r2SCAN+rVV10 run on amorphous HfO2 with 6.7 OH per nm², carrying the product of O-H* + MoCp2H2 → O-MoH(C5H5)2* + H2, reaction MoH(C5H5)2* + H2 → MoH2(C5H5)* + CpH, 1.19 nm² cell (remark: not checked against measurements; one patch of a glass that a learned potential made; the reference surface relaxed to a lower form) finished: reaction energy to the adsorbed products, relative to the separated reactants = 0.42 eV, reaction energy to the fully separated products, referenced to the separated reactants = 1.45 eV, ΔE_rxn (separated reactants → separated products, surface annealed) = 0.86 eV, product desorption energy = 1.03 eV
r2SCAN+rVV10 run on amorphous SiO2 with 4.1×10¹⁴ OH/cm², reaction O-[C5H10F3Si]* + MoO2Cl2 → O-MoOCl2(O[C5H10F3Si])* at a full inhibitor layer of (dimethylamino)dimethyl(3,3,3-trifluoropropyl)silane (bound by SiMe2(C2H4CF3)(NMe2) + H* → SiC5H10F3* + C2H7N; 2.1 per nm²), less one molecule per cell,, slab cell with a surface area of 1.45 nm² (remark: one patch of a glass that a learned potential made; the slab has a lower form) finished: shorter of the two Si-O distances involved in the reaction at the transition state = 1.88 Å, max of the two reacting Si-O distances at the TS = 2.05 Å, transition-state Mo–O distance (reacting atoms) = 2.38 Å
r2SCAN+rVV10 run on clean W(110) surface, reaction [C3H5O]* + Hf(NMe2)4 → NMe2* + [C3H5O]Hf(NMe2)3* (Hf(NMe2)4 = tetrakis(dimethylamido)hafnium) at a full inhibitor layer of acetone (bound by acetone → C3H5O* + ½ H2; 4.7 per nm²), less one molecule per cell,, slab cell with a surface area of 1.48 nm² (remark: not checked against measurements) finished: reaction energy to the adsorbed products, relative to the separated reactants = -0.16 eV
transition-state theory on rev-vdW-DF2//r2SCAN+rVV10 run on bare TiN(100), GaCl3 adsorbed on a full inhibitor layer of butanethiol (bound by BuSH → C4H9S* + ½ H2; 5.6 per nm²), less one molecule per cell,, 1.78 nm² cell, gas at 10 Pa (remark: not checked against measurements; the reference layer relaxed to a lower form; with estimated vibrations) finished: log10 of the equilibrium site occupancy (fraction of sites) by the intact molecule at 250 °C, neglecting reactions = -9.1
r2SCAN+rVV10 run on clean Cu(110) surface, tetrakis(dimethylamido)hafnium adsorbed on a full inhibitor layer of aniline (bound by aniline → C6H6N* + ½ H2; 3.7 per nm²), slab cell with a surface area of 1.08 nm² (remark: not checked against measurements) finished: molecular ΔE_ads (negative for binding) = -0.79 eV